When cleavage of Si$_{2}$Cl$_{6}$* into SiCl$_{2}$SiCl$_{3}$* + Cl* on a δ-Ni$_{2}$Si(100) slab (cell axes b < a < c) terminated by Ni and pre-covered by 13.4 Si per nm² (slab cell with a surface area of 1.05 nm²) is calculated with rev-vdW-DF2 (remark: this method missed its lab check on clean surfaces' barriers; the saddle is mainly another motion than the bond's breaking; it binds differently on the clean surface; the clean surface's value is doubtful), the ΔΔE_TS (covered − clean, each vs. gas phase) is 0.67 eV.
When He at a vacancy trap on the W sublattice of tungsten silicide in I4/mmm (He with 10 Si and 4 W neighbors) is calculated with r²SCAN+rVV10 on rescaled r²SCAN geometries (remark: not checked against measurements), the interstitial He–vacancy binding energy without zero-point correction (positive = attractive) is 4.51 eV and the trapping energy of interstitial helium at the vacancy (positive if trapping is favourable, including r2SCAN zero-point energy) is 4.55 eV.
We ran r²SCAN on an O atom (bonded to 3 Ga; 2.70 Å from the defect) at interstitial H (charge -1; as a hydroxyl; nearest metals Ga at 2.3 Å, Ga at 2.4 Å, Ga at 2.6 Å, Zn at 2.7 Å and Ga at 3.1 Å) in amorphous Ga-Zn oxide (Ga:Zn = 5:1) (remark: such values missed their lab check; a learned potential made the glass; metals trap two of the electrons) and found that its ¹⁷O quadrupole coupling C_Q (eQV_zz/h) is 6.38 MHz and its electric field gradient asymmetry parameter is 0.04.
We ran r²SCAN ΔSCF on HSE06 geometries on an O atom (bonded to 2 Si at 1.61 to 1.62 Å with an angle of 155°; 4.2 Å from the defect's centre; 0.3 Å into the amorphous SiO2 from the interface) at a Si vacancy with added 4 H (charge 0; 3.4 Å into the Si from the interface) in a stack of SiO2 on Si(001) (model 3) (remark: atoms' shifts narrowly missed their lab check; one small model of the interface) and found that its O 1s core-electron binding energy shift (ΔCEBE), zeroed at the interior average of the amorphous SiO$_{2}$ film without the defect is -0.96 eV.
When the gas-phase reaction Si(CH3)3(OCH3) + SiCl(OSiH3)3 → SiCl(CH3)3 + Si(OCH3)(OSiH3)3 (second reactant: a molecular model of a chloride; surface modeled: silica) is calculated with ωB97X-D3(BJ), the Si–O bond distance (reacting bond, first reactant) is 1.66 Å, the Mayer bond order (MBO) of the reactive Si–O bond in the first reactant is 1.12, the Hirshfeld partial charge on the Si atom of the first reactant is 0.43 e, the length of the silicon–chlorine bond that reacts in the second reactant is 2.06 Å, the Si-Cl Mayer BO (reacting bond, reactant 2) is 1.12 and the net atomic charge of the reacting Si in reactant 2 by Hirshfeld partitioning is 0.57 e.
We ran RPBE on rescaled r²SCAN geometries on brittle cleavage on a (111) plane containing an interstitial hydrogen layer in metallic rhodium in Fm-3m (Γ_H = 8.0 nm⁻² (1 per 2 primitive 2D cells), cell charge q = 0, cleaved between atomic planes spaced by 2.19 Å) (remark: not checked against measurements) and found that its W$_{sep}$(with H) − W$_{sep}$(pure) per H atom for rigid cleavage is -0.60 eV, its σ$_{max}$ of the rigid traction–separation curve (estimated at the r²SCAN peak position) is 25.7 GPa and its relative shift of the maximum traction from the pure-crystal value, estimated at the opening of maximum traction in r2SCAN is -13.6 %.
We ran r²SCAN on HSE06 geometries on the (C$_\text{N}$ + V$_\text{B}$) complex in boron nitride in F-43m (0 charge state, spin-1, near-C_3v symmetry) (remark: such values missed their lab check; not corrected for spin contamination) and found that its D$_{SS}$ is 4788 MHz and its magnitude of the zero-field splitting parameter E (spin-spin contribution only) is 0.00 MHz.
When Al(CH$_{3}$CH(CH$_{3}$)O)(CH$_{3}$)$_{2}$(g) + CH$_{3}$SH(g) → Al(CH$_{3}$CH(CH$_{3}$)O)(CH$_{3}$S)(CH$_{3}$)(g) + CH$_{4}$(g) is calculated with PW6B95-D3(BJ)//ωB97X-D3(BJ), the ΔH$_{rxn}$ at 298 K is -110.1 kJ/mol.
When the band of the Hf-O stretch of OH bonded to two Hf (one mode per cell) at the reacting site before the step O-MoF5* + H2O → O-MoF4(OH)* + HF (earlier: MoF6 binds at O-H and loses F as HF) on OH-covered monoclinic HfO$_{2}$(-111) (2.3 terminal OH nm⁻², 2.3 bridging OH nm⁻²) (1.3 nm² per periodic cell) is calculated with r²SCAN+rVV10 (remark: not checked against measurements; other bonds also changed, which the equation doesn't show; less sure, as it couples to atoms that were held), the surface-normal component of the infrared intensity per cell is 0.4 km/mol.
When perovskite CaTiO3 with 1 Mg for Ti and 1 W for Ti in 8 formula units (lowest arrangement found, stress-free, space group P1, pseudocubic axes a ≤ b ≤ c) is calculated with PBEsol on r²SCAN+rVV10 geometries (remark: not checked against measurements), the average Born effective charge of Ca along the a axis is 2.43 e, the average Born dynamical charge of Ca along b is 2.51 e, the mean Born effective charge Z*$_{cc}$ of Ca is 2.45 e, the average Born effective charge of Ti along the a axis is 6.46 e, the average Born dynamical charge of Ti along b is 6.74 e and the mean Born effective charge Z*$_{cc}$ of Ti is 6.33 e.
When H loss from SiH$_{4}$* to give SiH$_{3}$* and H* on the Si-terminated (112) facet of tetragonal-phase MoSi$_{2}$ already carrying 9.7 F adatoms per nm² (slab cell with a surface area of 1.24 nm²) is calculated with harmonic transition-state theory on RPBE//rev-vdW-DF2 (remark: the barrier may be too high, as the path starts above the reactants' lowest state; the surface itself rearranges; the layer rearranges into a higher form than its reference, and a lower one may exist; may include a further rebuilding of the surface), the log10 of the reactive sticking probability at 300 °C, assuming no blocking by the layer is -15.2.
We ran LDA on ZrO$_{2}$ + 6.25 at.% Nd (cation basis), orthorhombic Pbca, antipolar, with 1.56% of O sites empty to balance the dopant charge (polar-phase (001) in-plane lattice, ε$_{∥}$ = 0%, this phase in its lowest-energy epitaxial orientation, single quasirandom Zr$_{30}$Nd$_{2}$O$_{63}$ supercell) (remark: not checked against measurements) and found that its energy relative to the polar orthorhombic Pca2_1 film is -6.1 meV per formula unit.